DFT results

an O vacancy near the interface of HfO2/SiO2 on Si0.75Ge0.25(001) strained to Si (0.3 Å into the Si0.75Ge0.25 from interface 1, the upper (001) face of Si0.75Ge0.25 against SiO2, total charge 0, reaction: Si-Si + H2 → Si-H + H-Si) was studied in RPBE (remark: one path at one site in one model; not checked against measurements), where its initial-state energy relative to the isolated neutral site and gas-phase H2 equals 0.01 eV, its E_TS − E(site⁰) − E(H2, gas) equals 2.43 eV and its FS energy referenced to the separated reactants, neutral site and gas-phase H2 equals 0.96 eV.
Within HSE06, O vacancy near the amorphous HfO2/amorphous SiO2 interface (model 2) (1.8 Å into the amorphous HfO2 from interface 1, total charge 0, reaction: among the atoms of the O vacancy + H2, a step that breaks Hf-O, Hf-O, Hf-H, Hf-H, Hf-O and Hf-O and forms Hf-H, Hf-H, Hf-O and Hf-H) (remark: one path at one site in one model; not checked against measurements) is found to have an initial-state energy relative to the isolated neutral site and gas-phase H2 of -0.89 eV and a FS energy referenced to the separated reactants, neutral site and gas-phase H2 of -1.69 eV.
Within r2SCAN+rVV10, oxygen vacancy near the HfSiO4/Si(001) interface (2.7 Å into the amorphous HfSiO4 from interface 1, the upper (001) face of Si against HfSiO4, total charge 0, reaction: the O vacancy + H2 → 2 H on its cations) (remark: one path at one site in one model; not checked against measurements) is found to have an initial-state energy relative to the isolated neutral site and gas-phase H2 of 0.03 eV and an E_TS − E(site⁰) − E(H2, gas) of 0.67 eV.
Within HISS, a regular Al-O bond near the interface of amorphous Al2O3 on amorphous SiO2 (0.1 Å into the amorphous Al2O3 from interface 2, total charge 0, reaction: Al-O + H2 → Al-H + H-O) (remark: one path at one site in one model; the bonds that change differ from those named; not checked against measurements) is found to have an initial-state energy relative to the isolated neutral site and gas-phase H2 of 0.55 eV and a FS energy referenced to the separated reactants, neutral site and gas-phase H2 of 1.43 eV.
Within RPBE, near-interface V_O for SiO2 on the polar c-plane faces of 4H-SiC (5.6 Å into the amorphous SiO2 from interface 2, the C face, (000-1), of 4H-SiC against SiO2, total charge 0, reaction: Si-Si + H2 → Si-H + H-Si) (remark: one path at one site in one model; not checked against measurements) is found to have an initial-state energy relative to the isolated neutral site and gas-phase H2 of 0.20 eV, an E_TS − E(site⁰) − E(H2, gas) of 2.85 eV and a FS energy referenced to the separated reactants, neutral site and gas-phase H2 of 0.20 eV.